Computed values

Q: What does HSE06 give for Hf-site Mg near the a-HfO2/a-SiO2 interface (at a depth of 0.2 Å in amorphous SiO2 from interface 2, 7-fold coordinated by O) (remark: one site in one model; a metastable level; includes a wider rearrangement of the stack; involves a charge at which the stack's own anions bond to each other; not converged with the cell's size; this method missed its lab check)?
A: The transition level above valence band of amorphous HfO2 (0/-1) is 2.05 eV, the transition level below conduction band of amorphous HfO2 (0/-1) is 3.50 eV, the transition level above valence band of amorphous SiO2 (0/-1) is 2.52 eV and the transition level below conduction band of amorphous SiO2 (0/-1) is 4.95 eV.

Q: What does TASK give for O_i point defect near the interface of a-HfO2 on a-Al2O3 (5.5 Å deep in the a-Al2O3 layer measured from interface 1, with bonds to 1 Al and 1 O when charged +1, and to 3 Al when charged -2) (remark: one site in one model; the glass itself may hold the carrier; the same calculation in HSE06 missed its lab check)?
A: The transition level above valence band of amorphous HfO2 (+1/0) is 0.31 eV.